Q: What does r2SCAN give for YLuO3 in P21/m?
A: The directional harmonic mean hole mass ⟨1/m_h*⟩⁻¹ is 0.887 m_0.

Task: estimate the WC result for AlIn3Cu4O8 in P2/m (at 6 GPa) (remark: doubtful).
Answer: directional harmonic mean hole mass ⟨1/m_h*⟩⁻¹ 1.367 m_0

Q: What does optB86b-vdW give for GeBiSb3S7 in P3m1?
A: The directional harmonic mean hole mass ⟨1/m_h*⟩⁻¹ is 0.405 m_0.

Q: What does PBE give for orthorhombic perovskite ZnNaF3 (-3% (001) biaxial strain) (remark: doubtful)?
A: The directional harmonic mean hole mass ⟨1/m_h*⟩⁻¹ is 1.653 m_0.

Task: estimate the PBEsol result for Na2H8AsPO10 in Pm (at 6 GPa).
Answer: directional harmonic mean hole mass ⟨1/m_h*⟩⁻¹ 3.379 m_0

Task: estimate the revTPSS result for Al5PAs4 in R3m.
Answer: directional harmonic mean hole mass ⟨1/m_h*⟩⁻¹ 0.298 m_0

Q: What does PBEsol give for MgBeZn2S4 in R3m (+1.2% uniaxial strain along [1-100])?
A: The directional harmonic mean hole mass ⟨1/m_h*⟩⁻¹ is 0.515 m_0.

Q: What does PBEsol give for ZnNaHCl2 in Pmmm (at 5 GPa)?
A: The directional harmonic mean hole mass ⟨1/m_h*⟩⁻¹ is 1.070 m_0.

Q: What does r2SCAN give for TaHf2LaO8 in I-4 (in the unit cell of LuHf2TaO8)?
A: The directional harmonic mean hole mass ⟨1/m_h*⟩⁻¹ is 2.223 m_0.

Task: estimate the PBEsol result for a nanosheet of ZrNBr (biaxial in-plane strain ε = -2%).
Answer: directional harmonic mean hole mass ⟨1/m_h*⟩⁻¹ 1.619 m_0, strain energy E_s 11.96 meV/atom and average in-plane stress (tensile positive) -5.072 N/m

Task: estimate the LDA result for Al2SeS in P-6m2.
Answer: directional harmonic mean hole mass ⟨1/m_h*⟩⁻¹ 0.478 m_0

Q: What does PBE give for a nanosheet of Sn3ZrS8 (biaxial in-plane strain ε = +1.2%)?
A: The directional harmonic mean hole mass ⟨1/m_h*⟩⁻¹ is 0.392 m_0, the strain energy E_s is 2.870 meV/atom and the average in-plane stress (tensile positive) is 0.933 N/m.

Task: estimate the PBEsol result for ZnCd2Te3 in I-4m2 (-3% [001] uniaxial strain).
Answer: directional harmonic mean hole mass ⟨1/m_h*⟩⁻¹ 0.186 m_0, strain energy E_s 2.637 meV/atom and uniaxial stress (tension positive) -0.808 GPa

Q: What does LDA give for Ge2SiN4 in P21/m (+2% (001) biaxial strain)?
A: The directional harmonic mean hole mass ⟨1/m_h*⟩⁻¹ is 1.232 m_0 and the avg. in-plane stress (+ = tension) is 7.544 GPa.

Task: estimate the GLLB-SC result for WCd2ZnN4 in Pc.
Answer: directional harmonic mean hole mass ⟨1/m_h*⟩⁻¹ 1.388 m_0

Task: estimate the PBEsol+D3 result for Al4P2AsSb in R3m (remark: doubtful: the gap is so narrow that the bands may be inverted).
Answer: directional harmonic mean hole mass ⟨1/m_h*⟩⁻¹ 0.272 m_0